First-principles data

DFT-r2SCAN run on Gd₈CuGa₇O₂₄ (space group P2₁/c) (remark: the magnetic order is undecided) finished: net moment = 0.7 μB per atom
DFT-r2SCAN run on Co₃Sn₇ (space group Im3̄m), (100) surface plane, spin polarization neglected finished: work function = 4.5 eV
r2SCAN+U run on NaLi₄CuCo₃Si₃O₁₂ (space group Pc), (010) surface plane, on: cation finished: adsorption energy of O on a metal or metalloid ion = 2.08 eV
r2SCAN+rVV10 run on AsS₃ (space group R32) finished: volume = 31 Å³ per atom
DFT-r2SCAN run on KCuSnTe₂ (space group Pnma) finished: volume = 31 Å³ per atom
DFT-r2SCAN run on ZrZnAlGe (space group I4̄m2) finished: density = 6.20 g/cm³, energy above competing phases = 60 meV/atom, cohesive energy = 4.09 eV/atom, states at Fermi level = 0.23 per eV per atom
r2SCAN+rVV10 run on In₂BiP (space group I4̄2d) finished: energy of the cheapest swap of two unlike atoms = 1.65 eV
HSE06+D3 run on Cs₄Na₃CaSbTe₃ (space group C2/m) finished: energy of formation = -1.1 eV per atom
DFT-r2SCAN run on ThCr2Si2-type LuIr₂Si₂ (space group I4/mmm) finished: shear modulus = 111 GPa, Young's modulus = 281 GPa
DFT-HSE06 run on Ba2HfO4 (space group I4/mmm) finished: computed band gap = 4.9 eV
DFT-r2SCAN run on V₆Mo₅Ru (space group Immm), (001) surface plane finished: surface energy = 2.9 J/m²
DFT-r2SCAN run on CaNi7Al8 (space group R3m) finished: net moment = 0.0 μB per atom
DFT-r2SCAN run on BaPtAs2 (space group Cmcm), (061) surface finished: surface energy = 0.6 J/m²
DFT-HSE06 run on BaNiO₂ (space group Cmcm) finished: computed least direct gap = 2.62 eV, computed band gap with spin-orbit coupling = 2.61 eV
r2SCAN+rVV10 run on Ca₄Ge₂S₃ (space group R3̄m) finished: computed band gap = 0.7 eV
DFT-r2SCAN run on BaSrCaH₂S₂ (space group I4mm), (211) surface plane finished: surface energy = 0.6 J/m²
DFT-HSE06 run on NaBiO3 (space group P-31c) finished: computed least direct gap = 2.84 eV, computed band gap with spin-orbit coupling = 2.80 eV, density = 6.34 g/cm³, energy above competing phases = 17 meV/atom [observed: NaBiO3 (R-3): band gap = 2.62 eV, density = 6.5 g/cm³ (given as relative density)]
r2SCAN+rVV10 run on Pb₆Y₂HfSn₂Te₁₃ (space group P1̄), (4̄31) surface plane finished: surface energy = 0.4 J/m²
a learned potential, on a structure that the potential relaxed and DFT didn't run on CoSi₄ (space group R3̄m) finished: volume by a learned potential, on a structure that it relaxed and DFT didn't = 14.09 Å³ per atom, formation energy by a learned potential, on a structure that it relaxed and DFT didn't = -0.037 eV per atom, energy above rivals by a learned potential, on a structure that it relaxed and DFT didn't = 199 meV per atom
DFT-r2SCAN run on Mg₁₇Si₁₂ (space group I4̄3m), (110) surface plane finished: work function = 3.7 eV
DFT-HSE06 run on ScInAl₂O₆ (space group P2₁/m) finished: computed least direct gap = 5.50 eV
r2SCAN, harmonic run on InAl(BO3)2 (space group R-3) finished: lowest optical phonon at Γ (negative if imaginary) by r2SCAN = 200 cm⁻¹, highest phonon at Γ without the LO shift by r2SCAN = 1258 cm⁻¹, lowest phonon among the waves that double the cell (negative if imaginary) by r2SCAN = 124 cm⁻¹, most imaginary phonon (negative, or 0 if there is none) by r2SCAN = 0 cm⁻¹, top of the phonon spectrum by r2SCAN = 1422 cm⁻¹, mean phonon frequency by r2SCAN = 571 cm⁻¹
r2SCAN+rVV10 run on Mg₄RuBr₄Cl₆ (space group C2/m) finished: energy of formation = -1.7 eV per atom
DFT-r2SCAN run on antiperovskite Na₃OCl finished: energy of formation = -1.6 eV per atom